Simulation summary

formula, symmetry, case, functional, remark, ionization potential [eV], observed
Pb4SnSe4Te, "R3m, No. 160", "(11-20) surface, 4.3 Å film", PBEsol, -, 4.65, -
HfZrSnSe2S4, -, sheet, r²SCAN, doubtful, 6.36, -
ordered Ga0.2Al0.8As, "I-4, No. 82", "(100) surface, 18.0 Å film", r²SCAN, -, 5.17, -
InGaNAs, "R3m, No. 160", "(11-20) surface, 5.6 Å film", PBE, -, 4.70, -
low cristobalite (silicon(IV) oxide), -, "(001) surface, 6.9 Å film", HSE06, -, 9.15, SiO2 (amorphous): ionisation energy 9.4 eV
H4NBr, P-43m, "(110) surface, 14.0 Å film", PBE+D3(BJ), -, 5.54, -
MgZnO2, Pmc21, "(010) surface, 5.6 Å film", PBEsol, -, 5.44, -
Sr2OS, "R-3m, No. 166", "(11-20) surface, 7.8 Å film", PBEsol, -, 4.19, -
cubic indium monophosphide, "F-43m, No. 216", "(110) surface, 12.5 Å film", HSE06@PBE, -, 5.58, "ionisation energy 5.77 eV (single crystal, (110) face, 1x1 surface)"
trisilicon tetranitride, -, "(0001) film, about 7 Å thick, with P for the outermost N", HSE06@PBE, -, 6.71, -
ordered WS0.5Se1.5, "P2/m, No. 10", "sheet, 2 layers", PBE+D3(BJ), -, 4.71, -
MoS2, -, "neutral S vacancy in a sheet, under +1.2% of biaxial strain in its plane, 36-atom cell", PBEsol, -, 5.84, -
alpha-anhydrous cadmium sulfate, "Pmn21, No. 31", "(100) surface, 13.1 Å film", PBE, -, 7.59, -
manganese disulphide, "P-1, No. 2", "sheet, 1 layer", PBE+D3(BJ), -, 5.80, -
diantimony trisulfide, "P-3m1, No. 164", "sheet, 2 layers", rev-vdW-DF2, -, 5.84, -
theta-Al2O3, C2/m, "(100) surface, 11.6 Å film", LDA, -, 7.35, -
In3PAs2, "Imm2, No. 44", "(100) surface, 8.5 Å film", PBEsol, -, 5.02, -
α-quartz germanium(IV) oxide, -, "(0001) surface, 5.8 Å film", PBE, -, 8.18, -
r-boron nitride, -, "sheet, 4 layers", rev-vdW-DF2, doubtful, 5.62, -
Hf2ZrS6, "C2/m, No. 12", "sheet, 2 layers", PBE+D3(BJ), -, 6.33, -
4H-SiC, P63mc, "(10-10) surface, 8.0 Å film, hydrogen-capped", LDA, -, 5.20, -
rutile magnesium difluoride, -, "(100) surface, 9.3 Å film", PBEsol, -, 9.52, -
beta-trigermanium tetranitride, -, "(0001) surface, 6.2 Å film", PBE, -, 6.19, -
HfPtS2Se2, "Pm, No. 6", "sheet, 1 layer", rev-vdW-DF2, doubtful, 5.87, -